Simulation summary

Within BEEF-vdW, on RPBE's structures, BiNb₁₁Te₁₆ (001) (space group Pm) (slab: large) is found to have an E_ads(H) from BEEF-vdW of -0.07 eV, an E_ads(N) from BEEF-vdW of 0.18 eV and a BEEF-vdW adsorption energy of H relative to that of N of -0.25 eV.
Within HSEsol, Mg₁₁Cd₆SnSe₆S₁₂ (space group P1) is found to have a calculated electronic band gap of 2.0 eV.